First-principles data

formula, symmetry, system, method, calculated occupied-unoccupied gap [eV]
ordered In₀.₅Ga₀.₅As₀.₅Sb₀.₅, P3m1, -, GGA-PBEsol, 0.000
zincblende InN, -, "Ge_N, 1 in 16", revTPSS, 0.000
Pb4SnS2Se3, C2/m, "neutral O interstitial, 30-atom cell", GGA-PBE, 0.199
MgGeN₂, P3m1, "Sb_Ge, under +2% of biaxial strain in the (0001) plane (on the ordered crystal's own axes), 1 in 9", LAK, 0.000
ordered InAs₀.₇₅P₀.₂₅, P4̄2m, "Se_P, under +1.6% of biaxial strain in the (001) plane, 1 in 4", WC, 0.000
InSbSTe₂, R3m, -, r2SCAN+D4, 0.618
ordered In₀.₅Ga₀.₂₅Al₀.₂₅Sb, Pmm2, -, GGA-PBE, 0.000
ZnSnP₂, P4̄m2, "Ge_P, 1 in 16", GGA-PBEsol, 0.000